crystal, space group, functional, result
Fe9O32P8, P-1, HSE06 hybrid DFT, maximum absolute site-projected moment within Fe spheres 4.02 μ_B; maximum absolute site-projected moment within O spheres 0.18 μ_B
AlCoMnO4, P4_122, HSE06 hybrid DFT, maximum absolute site-projected moment within Mn spheres 3.35 μ_B; maximum absolute site-projected moment within Co spheres 2.60 μ_B
CNa5NiO5, Pmm2, HSE06 hybrid DFT, maximum absolute site-projected moment within Ni spheres 0.93 μ_B
TaNbS4, Pm, HSE06 hybrid DFT, maximum absolute site-projected moment within Nb spheres 0.54 μ_B; maximum absolute site-projected moment within Ta spheres 0.11 μ_B
Ba4YMo3O12, Immm, HSE06 hybrid DFT, maximum absolute site-projected moment within Mo spheres 0.96 μ_B
RaAuF6, P-1, HSE06 hybrid DFT, maximum absolute site-projected moment within Au spheres 0.41 μ_B; maximum absolute site-projected moment within F spheres 0.21 μ_B
CrNpO6Sr2, I4/m, HSE06 hybrid DFT, maximum absolute site-projected moment within Cr spheres 2.44 μ_B; maximum absolute site-projected moment within Np spheres 1.78 μ_B
Ca3ReO6, P21/c, HSE06 hybrid DFT, maximum absolute site-projected moment within Re spheres 0.44 μ_B